the reaction CH3CH(CH3)OH* → CH3CH(CH2)OH* + H* on Ru(0001) precovered with 1.9 chd per nm² (1.59 nm² cell, chd: 1,3-cyclohexadiene) was studied in rev-vdW-DF2 (remark: this method missed its lab check on clean surfaces' barriers; the clean surface's cell may differ in width), where its energy of the transition state less that on the clean surface, both relative to the gas equals 0.32 eV. Within LDA on r2SCAN+rVV10 geometries, a (001)-oriented SrRuO3/P4mm-PbTiO3/SrRuO3 heterostructure with RuO2-terminated electrodes under short-circuit boundary conditions (PbO-terminated, 17 cation planes, SrRuO3 cubic perovskite electrodes strained to the film, abrupt single domain, full Ca substitution in the top terminal plane, P toward the bottom interface) (remark: not checked against measurements; sensitive to spin; a band edge is near the Fermi level in r2SCAN+rVV10, so carriers may spill into the film) is found to have an out-of-plane electric field in the film (negative if it opposes the polarization) of -3.9 MV/cm. Ni on Al's site in Al7BN8 (space group Cm) (an ordered alloy, on the 4b site with 4 N neighbours at a mean 1.90 Å) was studied in r2SCAN with HSE06 band edges (remark: less sure for a partly filled d or f shell; an unsure finite-size correction; the host's gap may be too narrow; this method missed its lab check), where its transition level above valence band (+3/+2) equals 0.64 eV and its transition level below conduction band (+3/+2) equals 4.45 eV. The band of the twist of CH2 bonded to C and Si (mixed with the rock of CH3 bonded to C; the lower in wavenumber of 2 such; one mode per cell) at the reacting site after the step O-H* + O-Si(nPr)Cl2* → (O)2Si(nPr)Cl* + HCl (earlier: Si(nPr)Cl3 binds at O-H and loses Cl as HCl) on amorphous SiO2 surface carrying 4.1 × 10¹⁴ OH/cm² (cell area 1.5 nm²) was studied in GGA-PBEsol (remark: not checked against measurements; one small patch, and a learned potential made the glass; the product may have lower forms; rough, from few k-points), where its infrared intensity (per cell, summed over both in-plane directions) equals 7.7 km/mol. Within r2SCAN meta-GGA, C_i in TiAlN2 (space group I41/amd, tetragonal) (most stable, C replaces an N atom and kicks it out, 1 N around C, host N displaced off lattice sites) is found to have a Bader charge of C of -0.85 e and a Bader volume of C of 8.7 Å³. gaseous SbCl3(NHMe2) (name: trichloro(dimethylamine)antimony) was studied in binary-encounter-Bethe (BEB) theory on G0W0 levels//ωB97X-D3(BJ) (remark: not checked against measurements), where its total electron-impact ionization cross section at 70 eV equals 23.9 Å², its total electron-impact ionization cross section at 100 eV equals 22.7 Å², its total electron-impact ionization cross section at 200 eV equals 17.4 Å², its total electron-impact ionization cross section at 500 eV equals 9.94 Å² and its total electron-impact ionization cross section at 1000 eV equals 5.95 Å². Interstitial Ag in rhombohedral Bi2Se3 (space group R-3m) (with the pure elements as reservoirs) was studied in HSE06 hybrid DFT (remark: a lower state may be missing; not checked against measurements), where its formation energy with Fermi level in mid gap equals 0.04 eV, its most stable charge with Fermi level in mid gap equals 1 e and its formation energy with Fermi level at valence band top (charge +1) equals -0.37 eV. Within ωB97M-V/SMD//B3LYP-D4, the aqueous cleavage of the Si-O bond of Si(OH)2-O in the ring Si(OH)2O(SiH2O)2 (a cluster model of strained SiO2) by two HF (3 further explicit waters, etchant at 1 mol/L, its parts already together, associative path) (remark: this method missed its lab check) is found to have a Gibbs energy barrier at 25 °C (largest rise from the reactants or any minimum reached first) of 53.4 kJ/mol and a log10 of the Eyring rate per bond in s⁻¹ (25 °C, 1 mol/L of preassociated etchant) of 3.4. Within harmonic transition-state theory on r2SCAN+rVV10//rev-vdW-DF2, Al(CH3)2Cl* → Al(CH3)2* + Cl* on Al/Sc-terminated Al3Sc(111) with 2.5 acac per nm² (2.03 nm² cell, acac: acetylacetonate) (remark: the same calculation in rev-vdW-DF2 missed its lab check on clean surfaces' barriers; the barrier may be too high, as the path starts above the reactants' lowest state; may be too fast, as any rise to the separated fragments isn't counted) is found to have a log10 of the forward rate constant in s⁻¹ (200 °C) of 1.7, a log10 of the forward rate constant in s⁻¹ (300 °C) of 3.5, a log10 of the forward rate constant in s⁻¹ (400 °C) of 4.8 and a log10 of the reaction probability per collision from the gas (300 °C, if the layer doesn't block it) of -4.0. Within transition-state theory on r2SCAN+rVV10, the reaction Co(CO)3(NO) → Co(CO)2(NO)* + CO (neutral ligand's displacement) on hydroxylated monoclinic HfO2(-111) surface with terminal and bridging OH densities of 2.3 and 2.3 nm⁻², respectively (1.31 nm² surface cell) (remark: not checked against measurements; a higher saddle may lie on the way; a more strongly bound state lies off this path; the products lie above the transition state) is found to have a log10 of the rate constant of crossing the barrier in s⁻¹ (from the adsorbed state, 100 °C) of -0.1, a log10 of the rate constant of crossing the barrier in s⁻¹ (from the adsorbed state, 200 °C) of 2.7, a log10 of the rate constant of crossing the barrier in s⁻¹ (from the adsorbed state, 300 °C) of 4.6 and a log10 of the rate constant of crossing the barrier in s⁻¹ (from the adsorbed state, 400 °C) of 5.9. Al(Me-amd)I2 adsorbed on Al-terminated θ-CuAl2(001) (Me-amd: N,N'-dimethylacetamidinate) was studied in detailed balance with unit sticking on r2SCAN+rVV10//rev-vdW-DF2 (remark: the same calculation in rev-vdW-DF2 missed its lab check on binding energies), where its log10 of the desorption rate constant in s⁻¹ (200 °C) equals -2.6 and its log10 of the desorption rate constant in s⁻¹ (300 °C) equals 1.6. Within HISS, Cu on Zn's site in ZnTe (space group F-43m) (net spin 1 μB at charge 0 and 0 μB at charge -1) (remark: from an extrapolated curve; such values missed their lab check) is found to have a relaxation energy (charge 0, from the geometry of charge -1) of 0.08 eV and a Huang Rhys factor (charge 0, from the geometry of charge -1) of 6.1. Within transition-state theory on r2SCAN+rVV10, the reaction Bi (adatom) + Si (top layer) → Bi (top layer) + Si (adatom) (an adatom's exchange into the top layer) on clean Si0.75Ge0.25(001)-(2×1) with ain-plane = a_Si (ε = −1.0%) (2.36 nm² surface cell) (remark: not checked against measurements; one random arrangement of the alloy) is found to have a log10 of the rate constant of crossing the barrier in s⁻¹ (400 °C) of 3.4, a log10 of the rate constant of crossing the barrier in s⁻¹ (600 °C) of 5.7, a log10 of the rate constant of crossing the barrier in s⁻¹ (800 °C) of 7.1 and a log10 of the rate constant of crossing the barrier in s⁻¹ (1000 °C) of 8.0. The Si_Zr–O_i complex in monoclinic ZrO2 (space group P21/c, monoclinic) (charge +1, spin 1/2, about C1 symmetry, nucleus: O with 4 Zr at 2.13 to 2.27 Å, 3.62 Å from the atom with the most spin) was studied in HSE06 hybrid DFT, where its isotropic ¹⁷O hyperfine coupling a equals -4.39 MHz, its axial ¹⁷O hyperfine coupling b (A∥ = a + 2b) equals -2.95 MHz, its quadrupole coupling eQVzz/h of ¹⁷O equals -0.77 MHz, its field-gradient asymmetry η equals 0.52, its net spin on the atom (in its Voronoi cell) equals 0.016 electrons and its net s spin on the atom (in its PAW sphere) equals 0.001 electrons. an isolated slab of 6 cation layers cut parallel to the (100) plane of β-Ga2O3 (space group C2/m) (Miller indices for a 12.2 × 3.0 × 5.8 Å cell, 2×1 supercell, unpassivated, 1 Sc_Ga per 35 Å² cell, dopants in the central layers) was studied in PBEsol on r2SCAN+rVV10 geometries (remark: not checked against measurements), where its solution energy (taking up bixbyite Sc2O3 and giving off β-Ga2O3) equals 0.325 eV per Sc and its magnitude of the change on doping in the vacuum-level step equals 0.15 eV. (100) cleavage through a layer of substitutional P on Mo sites in Mo (space group Im-3m, cubic) (2.52 P atoms/nm² (1 per 4 primitive surface cells), charge-neutral supercell, cleaved between atomic layers 1.58 Å apart) was studied in RPBE on rescaled r2SCAN geometries (remark: not checked against measurements; may be of another magnetic state), where its relaxed work of separation (both faces together) equals 5.14 J/m². Within HSE06 hybrid DFT, the Σ17(530)[001] STGB in diamond-cubic Ge (remark: from thin grains and few k-points, so it can be tenths of an eV off) is found to have a calculated band gap of 0.55 eV, a highest occupied level relative to the bulk valence band maximum of -0.10 eV and a lowest empty level relative to the bulk conduction band minimum of -0.27 eV. Within ωB97X-D3(BJ), gaseous BCl2(NiPr2)⁻ (doublet, anion of: dichloro(diisopropylamino)borane) (remark: the ion is at best metastable) is found to have a Hirshfeld charge on the B atom of -0.04 e, a least positive Hirshfeld charge on one Cl atom of -0.30 e, a most positive Hirshfeld charge on one Cl atom of -0.29 e, a Hirshfeld charge on the diisopropylamido ligand of -0.37 e, a Hirshfeld spin population on the B atom of 0.62 and a lowest Hirshfeld spin population on one Cl atom of 0.10. fluorine incorporated in place of oxygen in an amorphous Ga-Zn-O network (Ga-to-Zn ratio of 5 to 1) (at an O position whose bonds measured 1.81 and 1.92 Å to Ga and 2.02 Å to Zn before the defect was introduced) was studied in HSE06 (relaxed in HSE06) (remark: a learned potential made the glass; not checked against measurements; one site in one model; the ion has left its site, so it's more like an interstitial near a neutral vacancy), where its transition level below conduction band (+1/-1) equals -0.35 eV. An ordered monolayer of the carboxylic acid C5H10O2 (R-COOH → RCOO* + ½ H2, R = butyl) on (110) face of bare niobium (2-molecule cell, 5.21 molecules/nm²) was studied in r2SCAN+rVV10 on rev-vdW-DF2 geometries (remark: not checked against measurements), where its work function of the uncoated surface equals 4.67 eV. Within r2SCAN+rVV10, a single W adatom on two layers of pseudomorphic Cu on Ir(111) (remark: this method missed its lab check on metal adatoms; the adatom is metastable, as it's lower once it enters or rearranges the surface; it's partly embedded in the top layer; functionals disagree on its spin; the added element's arrangement is assumed) is found to have an adsorption energy from the free atom (negative if bound) of -3.708 eV. Within optB86b-vdW on r2SCAN geometries, Cr diffusion by exchange with a vacancy in Mo3Si (space group Pm-3n, cubic) (substitutional on the Mo site, paired with V_Mo) (remark: not checked against measurements) is found to have a solute-vacancy binding energy (positive if they attract) of 0.02 eV. Within PBEsol on HSE06 geometries, the C_O–Mg_Hf complex in ordered Hf0.5Zr0.5O2 (space group Pc, monoclinic) (polar orthorhombic phase, Hf and Zr in alternate (001) planes, charge -1, spin 1/2, on the O site with 2 Hf and 1 Zr at a mean 2.11 Å, about C1 symmetry, nucleus: C with 1 O at 1.40 Å, 1 Hf at 2.21 Å, 2 Zr at 2.31 to 2.54 Å and 1 Mg at 2.33 Å, part of the defect and with the most spin) is found to have an isotropic ¹³C hyperfine coupling a of 37.6 MHz, an axial ¹³C hyperfine coupling b (A∥ = a + 2b) of 52.5 MHz and a net spin on the atom (in its Voronoi cell) of 0.559 electrons. the reactant complex of the gas-phase protolysis Rh(EtCp)(cod) + HCl → Rh(cod)Cl + EtCpH (singlet; EtCpH: 1-ethylcyclopentadiene, cod: 1,5-cyclooctadiene) was studied in ωB97X-D3(BJ), where its H-C distance (bond that the reaction forms) equals 2.72 Å and its H-C Mayer bond order (bond that the reaction forms) equals 0.00. F_i diffusion in MoP (space group P-6m2, hexagonal) (direction of maximum diffusivity [001], in F2 at 1 bar, extrapolated from infinite dilution, compound phases not considered) was studied in r2SCAN+rVV10 + harmonic transition-state theory on rescaled r2SCAN geometries and vibrations (remark: not checked against measurements), where its log10 of the permeability in atoms/(m s) (100 °C) equals -24.9, its log10 of the permeability in atoms/(m s) (400 °C) equals -5.5 and its log10 of the permeability in atoms/(m s) (800 °C) equals 3.5. the gas-phase abstraction Ir(Me-amd)(CO)2 + CH3 → Ir(CH3NC(CH3)NCH2)(CO)2 + CH4 (Me-amd: N,N'-dimethylacetamidinate) was studied in r2SCAN-D4//ωB97X-D3(BJ) (remark: the same calculation in ωB97M-V missed its lab check on activation energies), where its activation enthalpy at 298 K (from separated reactants, doublet path) equals 13.3 kJ/mol. Within HISS, a threefold-coordinated Si atom with one dangling bond and three Si neighbours, near the interface between Al2O3 and Si(001) (0.5 Å into the Si from interface 2, the lower (001) face of Si against Al2O3, total charge +1, reaction: Si-H → bare Si + H in a nearby bond) (remark: one path at one site in one model; the same calculation in HSE06 missed its lab check) is found to have an energy of the transition state relative to the neutral passivated site alone and a hole at the valence edge of Si of 2.29 eV and an energy of the final state relative to the neutral passivated site alone and a hole at the valence edge of Si of 1.44 eV. zinc blende GaN co-doped with 16.7% Mg and 16.7% Sn on the cation sites (0 GPa, Ga32Mg8Sn8N48 quasirandom supercell, single configuration) was studied in GGA-PBEsol (remark: not checked against measurements), where its energy relative to the wurtzite phase equals 2.0 meV per formula unit. The Al_Si–V_O complex in zircon-type HfSiO4 (charge 0, spin 1/2, about Cs symmetry, nucleus: Al with 3 O at 1.72 Å, part of the defect and with the most spin) was studied in PBEsol on HSE06 geometries, where its quadrupole coupling eQVzz/h of ²⁷Al equals 13.3 MHz and its net spin on the atom (in its Voronoi cell) equals 0.388 electrons. Within PBE0-D3(BJ)/SMD//B3LYP-D4, the wet-etch step in which aqueous H3O⁺ cleaves the Si-Si bond of the Si cluster model SiH(SiH3)F-SiH3 by acid hydrolysis (associative pathway, 3 additional explicit waters, etchant concentration 1 mol/L) (remark: this method missed its lab check; no saddle was found, so a constrained structure stands in for it; probably too high, as the hydronium must stay beside the bond) is found to have a Gibbs energy of the first transition state relative to the separated reactants (Si-O forms, 25 °C) of 74.5 kJ/mol. Within GGA-PBEsol, Ag_i diffusion in BN (space group F-43m, cubic) (path: the lowest for long-range travel, charge 0) (remark: not checked against measurements) is found to have a migration barrier of 2.75 eV, a migration volume (positive if pressure raises the barrier) of 0.2 Å³, a slope of the migration barrier with tensile biaxial strain in the (001) plane (minimum over orientations) of -32 meV/%, a slope of the migration barrier with tensile biaxial strain in the (001) plane (maximum over orientations) of 22 meV/%, a slope of the migration barrier with tensile strain under uniaxial stress along [110] (minimum over orientations) of -292 meV/% and a slope of the migration barrier with tensile strain under uniaxial stress along [110] (maximum over orientations) of 259 meV/%. Within PBEsol ΔSCF on r2SCAN+rVV10 geometries, an N atom (in C8H19N2OW; bonded to C and W, and to Ga of the surface) of the adsorbed product of the step O-W(NtBu)2(NMe2)* + H2O → O-W(NtBu)2(OH)* + HNMe2 (earlier: W(NtBu)2(NMe2)2 binds at O-H and loses NMe2 as HNMe2) on non-crystalline InGaZnO4 carrying 6.9 OH per nm² of surface (surface concentration Γ = 0.86 nm⁻²) (remark: not checked against measurements; one small patch, and a learned potential made the glass; the surface is metastable, as it has a lower form; the product may have lower forms) is found to have a core-level N 1s binding-energy shift (relative to N bonded to C and W in gaseous W(NtBu)2(NMe2)2) of -0.02 eV.